## amorphous HfO2 on amorphous InGa3Zn2O8, Ga atom (bonded to 3 O at 1.80 to 1.95 Å and 1 N at 1.92 Å; bonded to the added N; 1.9 Å into the amorphous InGa3Zn2O8 from the interface) at an O vacancy with 2 N in place of 2 O beside it (charge +6; 0.5 Å into the amorphous InGa3Zn2O8 from the interface) in a stack
r²SCAN ΔSCF on HSE06 geometries results
remark: atoms' shifts narrowly missed their lab check; one small model of the interface; includes a wider rearrangement of the stack; an unsure alignment; atoms move off their sites; the defect has rebonded away from its first site
XPS binding-energy shift of Ga 2p from the same atom's defect-free value: 1.24 eV

## amorphous Ga-Zn-O with Ga:Zn = 1:2, Ga atom (neighbours O at 1.89, 1.96, 1.98 and 2.08 Å; H at 1.63 Å; nearest metal Ga at 2.96 Å; 1.63 Å from the defect) at an O vacancy with one H 3.9 Å away (charge -1; as H on metal; the missing O was bonded to 1 Ga and 3 Zn; the metals nearest to the vacant site are Zn at 1.5 Å, Zn at 1.6 Å, Zn at 1.8 Å, Zn at 2.0 Å and Zn at 3.3 Å)
LAK ΔSCF on r²SCAN geometries results
remark: not checked against measurements; a learned potential made the glass; metals trap two of the electrons, and in HSE06 such forms are almost never as stable as charge +1; without the cell's charged background, about 0.2 eV higher per unit of positive charge
Ga 2p core-level shift (CLS) from the mean Ga binding energy in the pristine film: 0.05 eV

## amorphous In-Ga-Zn oxide (In:Ga:Zn = 1:3:6), metal with a share of the trapped electrons at interstitial H (charge -1; with two electrons trapped on metals)
r²SCAN ΔSCF results
remark: not checked against measurements; a learned potential made the glass; without the cell's charged background, about 0.2 eV higher per unit of positive charge; some sites may ionize in a larger cell; some sites include a lasting rearrangement of the glass; most sites are probably less stable than at charge +1
ΔE$_B$(Ga 2p) relative to the Ga average in the defect-free film (mean of 11 sites where the atom is Ga): -0.50 eV
lowest Ga 2p binding energy shift among 11 Ga sites with respect to the Ga average in the defect-free film: -0.91 eV
XPS binding-energy shift of Ga 2p from the gallium average in the defect-free film (highest value among 11 sites where the probed atom is Ga): -0.31 eV

## monoclinic ZrO$_2$, Ga–Ge complex (Ga$_\text{Zr}$–Ge$_\text{Zr}$), charge -1, atom: Ga with 5 O at 1.92 to 2.07 Å, part of the defect
PBEsol ΔSCF on r²SCAN geometries results
remark: such values missed their lab check, which had only other elements
Ga 2p binding energy minus that of gallium substituting for zirconium in charge state -1: 0.03 eV

## amorphous InGaZnO_x (In/Ga/Zn molar ratio 2/3/1), Ga atom (neighbours O at 1.84, 1.90 and 1.91 Å; H at 1.53 Å; nearest metal Ga at 2.87 Å; 1.53 Å from the defect) at an O vacancy with one H 3.9 Å away (charge -1; as H on metal; the missing O was bonded to 1 In, 2 Ga and 1 Zn; the metals nearest to the vacant site are Zn at 1.5 Å, Ga at 1.8 Å, Ga at 2.1 Å, Zn at 2.6 Å and In at 3.6 Å)
r²SCAN ΔSCF results
remark: not checked against measurements; a learned potential made the glass; metals trap two of the electrons, and in HSE06 such forms are almost never as stable as charge +1; without the cell's charged background, about 0.2 eV higher per unit of positive charge
Ga 2p core-level shift (CLS) from the mean Ga binding energy in the pristine film: -0.02 eV

## amorphous In-Ga-O with In:Ga = 1:2, Ga atom (neighbours O at 1.81, 1.84, 1.85 and 1.85 Å; nearest metal In at 3.07 Å; 2.44 Å from the defect) at interstitial H (charge +1; as a hydroxyl; nearest metals Ga at 2.4 Å, In at 2.8 Å, Ga at 2.8 Å, In at 3.0 Å and Ga at 3.1 Å)
LAK ΔSCF on r²SCAN geometries results
remark: not checked against measurements; a learned potential made the glass; without the cell's charged background, about 0.2 eV higher per unit of positive charge
Ga 2p core-level shift (CLS) from the mean Ga binding energy in the pristine film: 0.12 eV

## amorphous InGaZnO_x (In/Ga/Zn molar ratio 3/2/1), Ga atom (neighbours O at 1.84, 1.87, 1.87 and 1.92 Å; nearest metal In at 3.17 Å; 2.46 Å from the defect) at interstitial H (charge +1; as a hydroxyl; nearest metals Zn at 2.4 Å, Ga at 2.5 Å, Zn at 2.5 Å, In at 2.9 Å and In at 3.1 Å)
HSE06 ΔSCF on r²SCAN geometries results
remark: not checked against measurements; a learned potential made the glass; without the cell's charged background, about 0.2 eV higher per unit of positive charge
Ga 2p core-level shift (CLS) from the mean Ga binding energy in the pristine film: 0.09 eV

## a-HfO$_2$-coated a-InGaZn$_4$O$_7$, Ga atom (bonded to 6 O at 1.89 to 2.29 Å; 3.3 Å from the defect's centre; 0.2 Å into the amorphous InGaZn4O7 from the interface) at an O vacancy with added NH (charge +6; 1.6 Å into the amorphous InGaZn4O7 from the interface) in a stack
r²SCAN ΔSCF on HSE06 geometries results
remark: atoms' shifts narrowly missed their lab check; one small model of the interface; includes a wider rearrangement of the stack; an unsure alignment; atoms move off their sites; the passivant doesn't stay bonded at the defect
gallium 2p binding energy minus its average over the interior of the amorphous InGaZn$_4$O$_7$ lacking the defect: 0.25 eV

## monoclinic Ga$_2$O$_3$, Mg–Ga complex (Mg$_\text{Ga}$–Ga$_\text{i}$), charge 0, on the Ga site with 6 O at 1.94 to 2.08 Å, atom: Ga with 3 O at 1.79 to 1.94 Å, 1 Ga at 2.22 Å and 1 Mg at 2.56 Å, part of the defect
PBEsol ΔSCF on r²SCAN geometries results
remark: such values missed their lab check, which had only other elements
ΔE$_B$(Ga 2p) relative to the perfect-crystal Ga site average: -0.50 eV

## amorphous InGaZnO_x (In/Ga/Zn molar ratio 1/2/1), Ga atom (neighbours O at 1.80, 1.85 and 1.86 Å; H at 1.58 Å; nearest metal Zn at 2.98 Å; 1.58 Å from the defect) at an O vacancy with one H 2.4 Å away (charge -1; as H on metal; the missing O was bonded to 3 Ga; the metals nearest to the vacant site are Ga at 1.4 Å, Zn at 2.0 Å, Ga at 2.3 Å, Zn at 3.0 Å and Ga at 3.2 Å)
r²SCAN ΔSCF results
remark: not checked against measurements; a learned potential made the glass; metals trap two of the electrons, and in HSE06 such forms are almost never as stable as charge +1; without the cell's charged background, about 0.2 eV higher per unit of positive charge
Ga 2p core-level shift (CLS) from the mean Ga binding energy in the pristine film: -0.21 eV

## Al$_2$SiO$_5$/GaN(0001) stack, Ga atom (bonded to 3 N at 1.87 to 1.89 Å; 0.0 Å from the defect's centre; 1.2 Å into the GaN from the interface at the Ga face (0001) of GaN) at a Ga dangling bond (backed by three N) (charge +1; 1.2 Å into the GaN from the interface at the Ga face (0001) of GaN) in a stack
r²SCAN ΔSCF on HSE06 geometries results
remark: atoms' shifts narrowly missed their lab check; one small model of the interface
XPS binding-energy shift of Ga 2p from the same atom's defect-free value: 1.67 eV

## amorphous Ga-Zn-O with Ga:Zn = 2:1, Ga atom (neighbours O at 1.85, 1.86 and 1.91 Å; H at 1.54 Å; nearest metal Zn at 3.04 Å; 1.54 Å from the defect) at interstitial H (charge -1; as H on metal; nearest metals Ga at 1.5 Å, Zn at 2.2 Å, Ga at 2.7 Å, Ga at 3.2 Å and Zn at 3.7 Å)
LAK ΔSCF on r²SCAN geometries results
remark: not checked against measurements; a learned potential made the glass; usually not the lowest form at this charge; without the cell's charged background, about 0.2 eV higher per unit of positive charge
Ga 2p core-level shift (CLS) from the mean Ga binding energy in the pristine film: 0.27 eV

## amorphous Ga-Zn-O with Ga:Zn = 1:5, Ga atom (with a share of the trapped electrons; neighbours O at 1.86, 1.87 and 1.88 Å; nearest metal Ga at 2.51 Å; 1.58 Å from the defect) at an O vacancy (charge 0; the missing O was bonded to 2 Ga and 1 Zn; nearest metals Ga at 1.6 Å, Ga at 1.8 Å, Zn at 2.5 Å, Zn at 3.0 Å and Zn at 3.4 Å)
HSE06 ΔSCF on r²SCAN geometries results
remark: not checked against measurements; a learned potential made the glass
Ga 2p core-level shift (CLS) from the mean Ga binding energy in the pristine film: -0.52 eV

## Al$_2$O$_3$ on arsenic-terminated (001) In$_{0.5}$Ga$_{0.5}$As, Ga atom (bonded to 1 O at 1.81 Å and 3 As at 2.55 to 2.65 Å; bonded to the added O; 2.0 Å into the In0.5Ga0.5As from the interface) at an As dangling bond (backed by one Al, one Ga and one In) with O in place of the As (charge 0; 0.7 Å into the In0.5Ga0.5As from the interface) in a stack
PBEsol ΔSCF on HSE06 geometries results
remark: atoms' shifts narrowly missed their lab check; one small model of the interface; the alloy is an ordered stand-in
XPS binding-energy shift of Ga 2p from the same atom's defect-free value: -0.08 eV
initial-state term of ΔE$_B$(Ga 2p) relative to the same atom in the defect-free model: -0.37 eV
Ga 2p ΔBE, final-state part (with defect minus without, same atom): 0.29 eV

## amorphous InGaZnO_x (In/Ga/Zn molar ratio 1/4/1), Ga atom (neighbours O at 1.87, 1.93, 2.00, 2.00 and 2.02 Å; nearest metal Ga at 2.77 Å; 2.17 Å from the defect) at an O vacancy (charge +2; the missing O was bonded to 1 In and 2 Ga; nearest metals In at 1.8 Å, Ga at 2.2 Å, Ga at 2.5 Å, In at 3.2 Å and Ga at 3.5 Å)
r²SCAN ΔSCF results
remark: not checked against measurements; a learned potential made the glass; includes a lasting rearrangement of the glass; without the cell's charged background, about 0.2 eV higher per unit of positive charge
Ga 2p core-level shift (CLS) from the mean Ga binding energy in the pristine film: 0.29 eV

## amorphous InGaZnO_x (In/Ga/Zn molar ratio 2/1/2), Ga atom (neighbours O at 1.80, 1.84, 1.84 and 1.89 Å; nearest metal Zn at 2.99 Å), pristine structure from quench run 6
LAK ΔSCF on r²SCAN geometries results
remark: not checked against measurements; a learned potential made the glass
Ga 2p core-level shift (CLS) from the mean Ga binding energy in the pristine film: 0.02 eV

## amorphous Ga-Zn-O with Ga:Zn = 5:1, Ga atom (with a share of the trapped electrons; neighbours O at 1.89, 1.93 and 1.96 Å; H at 2.13 Å; nearest metal Ga at 2.51 Å; 1.59 Å from the defect) at an O vacancy holding one H (charge -1; as H on metal; the missing O was bonded to 3 Ga; nearest metals Ga at 1.6 Å, Ga at 2.1 Å, Ga at 2.2 Å, Zn at 3.2 Å and Ga at 3.6 Å)
LAK ΔSCF on r²SCAN geometries results
remark: not checked against measurements; a learned potential made the glass; metals trap two of the electrons; without the cell's charged background, about 0.2 eV higher per unit of positive charge
Ga 2p core-level shift (CLS) from the mean Ga binding energy in the pristine film: -0.26 eV

## zincblende GaAs, Te–vacancy complex (Te$_\text{As}$–V$_\text{Ga}$), charge -2, atom: Ga with 3 As at 2.44 to 2.45 Å and 1 Te at 2.63 Å, 2.6 Å from the defect
PBEsol ΔSCF on r²SCAN geometries results
remark: such values missed their lab check, which had only other elements; one k-point can split like atoms by about 0.3 eV
Ga 2p BE shift vs. pristine crystal: -0.30 eV

## amorphous In-Ga-O with In:Ga = 1:1, Ga atom (with a share of the trapped electrons; neighbours O at 1.89, 1.89, 2.02 and 2.16 Å; nearest metal In at 2.72 Å; 1.71 Å from the defect) at an O vacancy holding one H (charge -1; as H on metal; the missing O was bonded to 1 In and 3 Ga; nearest metals In at 1.5 Å, Ga at 1.7 Å, Ga at 2.1 Å, Ga at 2.7 Å and Ga at 3.0 Å)
LAK ΔSCF on r²SCAN geometries results
remark: not checked against measurements; a learned potential made the glass; metals trap two of the electrons, and in HSE06 such forms are almost never as stable as charge +1; includes a lasting rearrangement of the glass; without the cell's charged background, about 0.2 eV higher per unit of positive charge
Ga 2p core-level shift (CLS) from the mean Ga binding energy in the pristine film: -0.51 eV

## zincblende GaP, Sn on the P site (Sn$_\text{P}$), charge -1, atom: Ga with 3 P at 2.36 Å and 1 Sn at 2.50 Å, 2.5 Å from the defect
r²SCAN ΔSCF results
remark: such values missed their lab check, which had only other elements; one k-point can split like atoms by about 0.3 eV
Ga 2p BE shift vs. pristine crystal: -0.81 eV
initial-state component of the gallium 2p XPS chemical shift, referenced to the defect-free host: -0.70 eV
core-hole screening component of the gallium 2p XPS chemical shift vs. the defect-free crystal: -0.11 eV

## Al$_{0.25}$Ga$_{0.75}$N coherently grown on (0001)-oriented GaN, Ga atom (bonded to 3 N at 1.94 Å; 2.0 Å from the defect's centre; 1.0 Å into the Al0.25Ga0.75N from the interface at the N face (000-1) of GaN) at an N vacancy (charge +1; 1.6 Å into the Al0.25Ga0.75N from the interface at the N face (000-1) of GaN) in a stack
PBEsol ΔSCF on HSE06 geometries results
remark: atoms' shifts narrowly missed their lab check; one small model of the interface; the alloy is an ordered stand-in; includes this model's interface dipole
ΔE$_B$(Ga 2p) with respect to the mean E$_B$ inside the GaN without the defect: 0.50 eV
initial-state term of the Ga 2p XPS chemical shift, measured from the mean peak position within the GaN layer of the defect-free model: 0.88 eV
screening part of ΔBE(Ga 2p) vs. avg. BE inside defect-free GaN: -0.38 eV

## amorphous InGaZnO_x (In/Ga/Zn molar ratio 5/1/6), Ga atom (with a share of the trapped electrons; neighbours O at 1.84, 1.86 and 1.94 Å; nearest metal Zn at 2.65 Å; 1.41 Å from the defect) at an O vacancy (charge 0; the missing O was bonded to 1 In, 1 Ga and 2 Zn; nearest metals Ga at 1.4 Å, Zn at 1.6 Å, Zn at 1.7 Å, In at 2.7 Å and Zn at 3.3 Å)
LAK ΔSCF on r²SCAN geometries results
remark: not checked against measurements; a learned potential made the glass
Ga 2p core-level shift (CLS) from the mean Ga binding energy in the pristine film: 0.02 eV

## amorphous In-Ga-O with In:Ga = 1:5, Ga atom (with a share of the trapped electrons; neighbours O at 1.88, 1.88 and 1.93 Å; nearest metal Ga at 2.47 Å; 1.5 Å from the defect) at an O vacancy with one H 2.8 Å away (charge -1; as H on metal; the missing O was bonded to 3 Ga; the metals nearest to the vacant site are Ga at 1.5 Å, Ga at 1.7 Å, Ga at 2.2 Å, Ga at 3.2 Å and Ga at 3.3 Å)
HSE06 ΔSCF on r²SCAN geometries results
remark: not checked against measurements; a learned potential made the glass; metals trap two of the electrons, and in HSE06 such forms are almost never as stable as charge +1; without the cell's charged background, about 0.2 eV higher per unit of positive charge
Ga 2p core-level shift (CLS) from the mean Ga binding energy in the pristine film: -0.56 eV

## SiO$_2$/GaN (polar faces), Ga atom (bonded to 4 N at 1.83 to 1.94 Å; 1.8 Å from the defect's centre; 1.6 Å into the GaN from the interface at the N face (000-1) of GaN) at an N dangling bond (backed by three Ga) (charge -1; 1.0 Å into the GaN from the interface at the N face (000-1) of GaN) in a stack
HSE06 ΔSCF results
remark: atoms' shifts narrowly missed their lab check; one small model of the interface
XPS binding-energy shift of Ga 2p from the same atom's defect-free value: -1.11 eV

## amorphous In-Ga-O with In:Ga = 2:1, Ga atom (neighbours O at 1.90, 1.97, 2.00, 2.00, 2.03 and 2.03 Å; nearest metal In at 2.87 Å), pristine structure from quench run 3
HSE06 ΔSCF on r²SCAN geometries results
remark: not checked against measurements; a learned potential made the glass
Ga 2p core-level shift (CLS) from the mean Ga binding energy in the pristine film: -0.69 eV

## Al$_2$O$_3$/GaN(0001) stack, Ga atom (bonded to 3 N at 1.86 to 1.88 Å; 2.0 Å from the defect's centre; 4.1 Å into the GaN from the interface at the Ga face (0001) of GaN) at interstitial H (charge +1; 2.2 Å into the GaN from the interface at the Ga face (0001) of GaN) in a stack
PBEsol ΔSCF on HSE06 geometries results
remark: atoms' shifts narrowly missed their lab check; one small model of the interface; the glass has partly ordered
ΔE$_B$(Ga 2p) with respect to the mean E$_B$ inside the GaN without the defect: 1.12 eV
initial-state term of the Ga 2p XPS chemical shift, measured from the mean peak position within the GaN layer of the defect-free model: 1.24 eV
screening part of ΔBE(Ga 2p) vs. avg. BE inside defect-free GaN: -0.12 eV

## amorphous InGaZnO_x (In/Ga/Zn molar ratio 1/1/4), Ga atom (with a share of the trapped electrons; neighbours O at 1.93, 2.01, 2.01 and 2.08 Å; nearest metal Ga at 2.65 Å; 1.6 Å from the defect) at an O vacancy (charge 0; the missing O was bonded to 2 Ga and 2 Zn; nearest metals Ga at 1.5 Å, Ga at 1.6 Å, Zn at 2.5 Å, Zn at 2.8 Å and Zn at 3.3 Å)
LAK ΔSCF on r²SCAN geometries results
remark: not checked against measurements; a learned potential made the glass; includes a lasting rearrangement of the glass
Ga 2p core-level shift (CLS) from the mean Ga binding energy in the pristine film: -0.14 eV

## amorphous In-Ga-O with In:Ga = 3:1, Ga atom (neighbours O at 1.85, 1.85 and 1.89 Å; H at 1.65 Å; nearest metal In at 3.33 Å; 1.65 Å from the defect) at an O vacancy with one H 3.7 Å away (charge -1; as H on metal; the missing O was bonded to 2 In and 1 Ga; the metals nearest to the vacant site are In at 2.0 Å, In at 2.0 Å, In at 3.4 Å, In at 3.4 Å and In at 3.5 Å)
HSE06 ΔSCF on r²SCAN geometries results
remark: not checked against measurements; a learned potential made the glass; metals trap two of the electrons, and in HSE06 such forms are almost never as stable as charge +1; without the cell's charged background, about 0.2 eV higher per unit of positive charge
Ga 2p core-level shift (CLS) from the mean Ga binding energy in the pristine film: -0.01 eV

## amorphous Ga-Zn-O with Ga:Zn = 1:1, Ga atom (with a share of the trapped electrons; neighbours O at 1.88, 1.90 and 1.99 Å; nearest metal Zn at 2.34 Å; 4.6 Å from the defect) at interstitial H (charge -1; as a hydroxyl; nearest metals Zn at 2.5 Å, Zn at 2.6 Å, Zn at 3.0 Å, Ga at 3.0 Å and Zn at 3.2 Å)
r²SCAN ΔSCF results
remark: not checked against measurements; a learned potential made the glass; metals trap two of the electrons; without the cell's charged background, about 0.2 eV higher per unit of positive charge
Ga 2p core-level shift (CLS) from the mean Ga binding energy in the pristine film: -0.66 eV

## Si$_3$N$_4$/GaN (polar faces), Ga atom (bonded to 1 H at 1.80 Å and 4 N at 1.98 to 2.03 Å; bonded to the added H; 4.0 Å into the GaN from the interface at the N face (000-1) of GaN) at interstitial H (charge -1; 4.7 Å into the GaN from the interface at the N face (000-1) of GaN) in a stack
r²SCAN ΔSCF on HSE06 geometries results
remark: atoms' shifts narrowly missed their lab check; one small model of the interface
XPS binding-energy shift of Ga 2p from the same atom's defect-free value: -0.73 eV

## Si3N4 on the polar faces of Al0.25Ga0.75N, Ga atom (bonded to 1 H at 1.86 Å and 4 N at 1.97 to 2.02 Å; bonded to the added H; 5.8 Å into the Al0.25Ga0.75N from the interface at the metal face (0001) of Al0.25Ga0.75N) at interstitial H (charge -1; 5.1 Å into the Al0.25Ga0.75N from the interface at the metal face (0001) of Al0.25Ga0.75N) in a stack
PBEsol ΔSCF on HSE06 geometries results
remark: atoms' shifts narrowly missed their lab check; one small model of the interface
ΔE$_B$(Ga 2p) with respect to the mean E$_B$ inside the Al$_{0.25}$Ga$_{0.75}$N without the defect: -0.68 eV
initial-state term of the Ga 2p XPS chemical shift, measured from the mean peak position within the Al$_{0.25}$Ga$_{0.75}$N layer of the defect-free model: -0.68 eV
screening part of ΔBE(Ga 2p) vs. avg. BE inside defect-free Al$_{0.25}$Ga$_{0.75}$N: 0.00 eV

## amorphous In-Ga-Zn oxide (In:Ga:Zn = 1:3:2), Ga atom (neighbours O at 1.82, 1.84, 1.84 and 1.86 Å; nearest metal Ga at 2.94 Å), defect-free, quenched sample 8
LAK ΔSCF on r²SCAN geometries results
remark: not checked against measurements; a learned potential made the glass
Ga 2p core-level shift (CLS) from the mean Ga binding energy in the pristine film: -0.29 eV